Simulation summary

Crystal & Space group & System & Method & Remark & Result \\
\hline
aqueous-phase hydrolysis of the Si-Ge linkage by water in the Si(OH)$_3$-Ge(GeH$_3$)$_3$ cluster representing SiGe & - & neat H₂O, associative path, 3 added explicit H₂O & LC-ωPBE-D3(BJ)/SMD//B3LYP-D4 & this method missed its lab check; ωB97M-V's barriers for Ge and SiGe are far above those from measured etch rates & Gibbs energy barrier at 25 °C (largest rise from the reactants or any minimum reached first) 85.1 kJ/mol; log10 of the Eyring rate per bond in s⁻¹ (25 °C, in pure water) -2.1 \\
indium gallium zinc oxide (ZnInGaO$_4$) & R3m, #160 & As interstitial, ordered model, q = +3 & r²SCAN & rough, as an atom is too loosely held to be harmonic & on-site force constant of As (softest direction) 23.7 eV/Å²; on-site force constant of As (intermediate direction) 23.7 eV/Å²; on-site force constant of As (stiffest direction) 26.7 eV/Å² \\
W & Im-3m & ordered alloy with Cu on 1 of 16 W sites, neutral W15Cu cell of symmetry Pm-3m, in tension along [100], other stresses relaxed & r²SCAN & not checked against measurements; earlier instabilities weren't tested & ideal tensile strength (first peak of the true stress) 25.4 GPa; engineering tensile strain at the peak stress 13.8 %; change in the ideal tensile strength from the pure host's -21.3 % \\
clean MgO(100) & - & reaction MgCl2* + CH3CN(g) → MgCl2(CH3CN)* at a top Mg atom (originally bonded to 5 O), surface area of 1.41 nm² per cell & rev-vdW-DF2//r2SCAN+rVV10 & not checked against measurements; a state may be metastable & reaction energy of the ligand's uptake -0.33 eV \\
rutile tin dioxide & - & complex formed by Nb at the Sn position and Zn at the Sn position, charge 0, spin 1/2, about Cs symmetry, nucleus: Sn with 6 O at 2.04 to 2.09 Å, 4.82 Å from the atom with the most spin, mean of 2 alike & r2SCAN on HSE06 geometries & the isotropic part lacks core polarization & isotropic ¹¹⁹Sn hyperfine coupling a 28.2 MHz; axial ¹¹⁹Sn hyperfine coupling b (A∥ = a + 2b) -0.73 MHz \\
gas-phase ion-pair formation e⁻ + SbCl2(OtBu) → SbCl(OtBu)⁺ + Cl⁻ + e⁻ & - & - & PBE0-D3(BJ)//ωB97X-D3(BJ) & not checked against measurements & thermochemical threshold energy at 0 K 7.34 eV \\
elementary step Al(CH$_3$)$_3$* + * → Al(CH$_3$)$_2$* + CH$_3$* on Al-terminated NiAl(100) & - & - & RPBE//rev-vdW-DF2 & it probably has a faster way to split; an earlier saddle may be higher; the top lies below the separated reactants or products & activation barrier from the adsorbed reactant -0.05 eV; energy of the transition state relative to the gas-phase reactant -0.55 eV \\
SiO$_2$(0001) (α-quartz, 9.7 F per nm²) after adsorbing 5.6 HF per nm² & - & surface area of 1.44 nm² per cell & r2SCAN+rVV10 & a rebuilt layer, which a real surface needn't reach; from a provisional projection & mean H-F ICOHP (added H bonded to 1 F) -8.38 eV; mean H-F bond order ICOBI (added H bonded to 1 F) 0.57 \\
zeta-niobium pentoxide & - & Cr interstitial & DD-RSH-CAM & a lower state may be missing; less sure for a partly filled d or f shell; an unsure finite-size correction; this method missed its lab check & transition level above valence band (+5/+3) 1.27 eV; transition level below conduction band (+5/+3) 3.55 eV \\
HfSiO4 & I41/amd & Pd on Si's site & r²SCAN & - & distance from the Pd atom to its nearest neighbour, O (charge -1) 1.89 Å; displacement of the Pd atom from the lattice site (charge -1) 0.49 Å; distance from the Pd atom to its nearest neighbour, O (charge -2) 1.89 Å; displacement of the Pd atom from the lattice site (charge -2) 0.70 Å; distance from the Pd atom to its nearest neighbour, O (charge -3) 1.96 Å; displacement of the Pd atom from the lattice site (charge -3) 0.87 Å \\
Ni substituting for Al at the Σ5 (310)[001] symmetric tilt grain boundary in θ-CuAl2 & - & substituting on the most compressed Al site, one solute atom per 0.91 nm² & r²SCAN & not checked against measurements & segregation energy from a substitutional site in bulk CuAl2 (negative if bound) -0.95 eV \\
CH$_2$NCH$_2$* → CH$_2$NCH* + H* on the Al-terminated Ni$_2$Al$_3$(10$\bar{1}$1) surface & - & - & optB88-vdW//rev-vdW-DF2 & not checked against measurements & reaction energy (each species adsorbed separately) 0.04 eV \\
In-Ga-Zn oxide (amorphous, 3:1:2 metal atomic ratio) & - & In atom (neighbours O at 2.16, 2.18, 2.20, 2.20, 2.22 and 2.30 Å; nearest metal In at 3.18 Å; 5.02 Å from the defect) at an O vacancy with one H 3.6 Å away (charge 0; as H on metal; the missing O was bonded to 3 In and 1 Ga; the metals nearest to the vacant site are Zn at 1.7 Å, Ga at 1.8 Å, In at 2.5 Å, Zn at 2.9 Å and Zn at 3.5 Å) & r²SCAN & not checked against measurements; a learned potential made the glass; this method's Ga and In couplings were 30 to 70% too small in two measured radicals; the isotropic part lacks core polarization; this form is never the stable one in HSE06 & isotropic ¹¹⁵In hyperfine coupling 174 MHz; principal ¹¹⁵In hyperfine value (smallest in size) 169 MHz; principal ¹¹⁵In hyperfine value (middle in size) 170 MHz; principal ¹¹⁵In hyperfine value (largest in size) 184 MHz \\
the reaction SiF2N(CH3)2* → N(CH3)2* + SiF2* on Si-terminated Mo5Si3(110) & - & - & harmonic transition-state theory on optB88-vdW//rev-vdW-DF2 & the same calculation in rev-vdW-DF2 missed its lab check on barriers & log10 of the forward rate constant in s⁻¹ (200 °C) 6.0; log10 of the forward rate constant in s⁻¹ (300 °C) 7.4; log10 of the forward rate constant in s⁻¹ (400 °C) 8.4; log10 of the backward rate constant in s⁻¹ (300 °C, per site at unit coverages) 4.4 \\
baddeleyite (zirconia) & - & complex formed by Ga at the Zr position and the F interstitial, charge -1, spin 1/2, about C1 symmetry, nucleus: Zr with 7 O at 2.09 to 2.29 Å and 1 F at 2.15 Å, 2.22 Å from the atom with the most spin & DD-PBE0 on HSE06 geometries & this charge is never the stable one; the isotropic part lacks core polarization & axial ⁹¹Zr hyperfine coupling b (A∥ = a + 2b) 0.71 MHz \\
bare TiN(100) & - & Co atom (in C11H10Co2O5; bonded to 5 C and Co, and to Ti of the surface) of the adsorbed product of the step CCTBA → CO* + C11H10Co2O5* (CCTBA dissociates at its Co-C bond), coverage 0.86 per nm² & PBEsol ΔSCF on r2SCAN+rVV10 geometries & not checked against measurements; the product may have lower forms; less sure for a transition metal in a compound & core-level Co 2p3/2 binding-energy shift (relative to Co bonded to 5 C and Co in gaseous CCTBA, after adding the adsorbate-free surface's work function) -3.96 eV \\
α-alumina & - & Si at the Al position, total magnetic moment 1 μB for q = -2 and 0 μB for q = -3 & HISS & such values missed their lab check & relaxation energy (charge -2, from the geometry of charge -3) 2.74 eV; relaxation energy (charge -3, from the geometry of charge -2) 1.97 eV \\
In-Ga-Zn oxide (amorphous, 1:3:6 metal atomic ratio) & - & O atom (bonded to 4 Zn; 3.69 Å from the defect) at an O vacancy holding two H (charge 0; as two H on metals; the missing O was bonded to 2 Ga and 1 Zn; nearest metals Ga at 1.8 Å, Ga at 1.9 Å, Zn at 2.5 Å, Ga at 2.6 Å and Zn at 3.2 Å) & r²SCAN & such values missed their lab check; a learned potential made the glass & quadrupole coupling C_Q of ¹⁷O 1.29 MHz; field-gradient asymmetry η 0.71 \\
bixbyite In2O3 & Ia-3 & Zr on In's site next to interstitial O, in its lowest form at each charge & HSE & the pair may not be bound; not checked against measurements & transition level above valence band (+2/+1) 0.30 eV; pressure coefficient of the transition level's height above the valence band (+2/+1) -20 meV/GPa; pressure coefficient of the transition level's depth below the conduction band (+2/+1) 57 meV/GPa \\
HfZrO4 & Pc & La on Zr's site next to Y on Hf's site, polar orthorhombic phase, Hf and Zr in alternate (001) planes, charge -1, spin 1/2, about C1 symmetry, nucleus: Hf with 7 O at 2.01 to 2.34 Å, 2.06 Å from the atom with the most spin & DD-PBE0 on HSE06 geometries & this charge is never the stable one; the isotropic part lacks core polarization & isotropic ¹⁷⁷Hf hyperfine coupling a -23.4 MHz; axial ¹⁷⁷Hf hyperfine coupling b (A∥ = a + 2b) -0.99 MHz \\
HfO2 & Pca21 & F on O's site next to Ti on Hf's site, charge -1, spin 1, on the O site with 3 Hf at a mean 2.10 Å, about C1 symmetry, nucleus: Ti with 6 O at 2.16 to 2.39 Å and 1 F at 2.20 Å, part of the defect and with the most spin & HSE & transition-metal guests' couplings missed their lab check; much of the isotropic part may be the PAW potential's error; the electron may be partly the host's own; the orbital term is left out, and may be large & isotropic ⁴⁷Ti hyperfine coupling a 43.3 MHz \\
rock salt tantalum carbide & Fm$\bar{3}$m, #225 & N–vacancy pair moving on the C sublattice, path: the lowest for long-range travel & RPBE & not checked against measurements & migration barrier 3.46 eV \\
the reaction Co(CO)3(NO)* → Co(CO)3* + NO* on Al/Co-terminated CoAl(110) precovered with 4.4 CH3 per nm² & - & 0.91 nm² cell & harmonic transition-state theory on RPBE//rev-vdW-DF2 & the layer rearranges into a higher form than its reference, and a lower one may exist; the barrier may be too high, as the path starts above the reactants' lowest state; the saddle has no imaginary mode on a rigid slab; may be too fast, as any rise to the separated fragments isn't counted & log10 of the forward rate constant in s⁻¹ (200 °C) 6.5; log10 of the forward rate constant in s⁻¹ (300 °C) 7.7; log10 of the forward rate constant in s⁻¹ (400 °C) 8.5 \\
amorphous SiO2 with one OH group to six Si (modelled as Si36O75H6) & - & reaction Si-O + CH3OH → Si-OCH3 + H-O of one molecule with one Si-O bond, at one 1.63 Å bond picked for a low transition state, with the attacked Si bonded to 4 O, and the leaving O to 2 Si at an angle of 136° to the bond, at the transition state & r2SCAN+rVV10 & the glass is a bond-switching model & Bader charge of the attacked Si 3.27 e; Bader charge of the leaving O -1.54 e; Bader charge of the molecule's O -1.34 e; Bader charge of the transferred H 0.66 e \\